[DFT (LDA)] Ag₃Al (space group Fm3̄m): density ρ = 9.231 g/cm^3, ⟨d_NN⟩ = 2.736 Å, a-axis length = 6.319 Å, mean distance d_avg of the 8 nearest atoms from the Ag site = 2.736 Å [experiment: Ag3Al (Mn type (cP20), P4332): density = 8.7 g/cm³]
[DFT (PBEsol)] ordered KIn₀.₅Ga₀.₅Cl₃ (space group Fm3̄m): density ρ = 2.755 g/cm^3, ⟨d_NN⟩ = 2.697 Å, a-axis length = 10.47 Å, mean distance d_avg of the 6 nearest atoms from the In site = 2.846 Å
[DFT (PBEsol)] Pb₂ScNbO₆ (space group Amm2): density ρ = 7.855 g/cm^3, ⟨d_NN⟩ = 2.029 Å, a-axis length = 8.030 Å, unit-cell parameter b = 5.792 Å, unit-cell parameter c = 5.893 Å, mean distance d_avg of the 12 nearest atoms from the Pb site = 2.901 Å
[DFT (LDA)] ordered Ga₀.₅In₀.₅N (space group P3m1): density ρ = 6.755 g/cm^3, ⟨d_NN⟩ = 1.977 Å, a-axis length = 3.324 Å, unit-cell parameter c = 5.460 Å, mean distance d_avg of the 4 nearest atoms from the Ga site = 1.981 Å
[PBE+D3(BJ)] ordered InTe₀.₅Se₀.₂₅S₀.₂₅ (space group P3m1) (remark: doubtful): density ρ = 5.486 g/cm^3
[DFT (PBE)] Nb₃Sb (space group Pm3̄n), -0.8% uniaxial strain along [001]: density ρ = 9.049 g/cm^3, ⟨d_NN⟩ = 2.711 Å, shortest Nb–neighbor distance in the first coordination shell = 2.621 Å, longest center-to-vertex distance in the Nb coordination polyhedron = 3.238 Å, mean transverse normal strain = 0.194 % [experiment: unstrained Nb3Sb (β-W, Pm-3n): density = 9.126 g/cm³]
[DFT (PBE)] Ba2SrIrO6 (space group Fm-3m): density ρ = 6.679 g/cm^3, ⟨d_NN⟩ = 2.212 Å, a-axis length = 8.648 Å, mean distance d_avg of the 6 nearest atoms from the Sr site = 2.380 Å
[DFT (PBEsol)] InAlSb2 (space group P-4m2): density ρ = 5.026 g/cm^3, ⟨d_NN⟩ = 2.716 Å, a-axis length = 4.482 Å, unit-cell parameter c = 6.336 Å, mean distance d_avg of the 4 nearest atoms from the Al site = 2.687 Å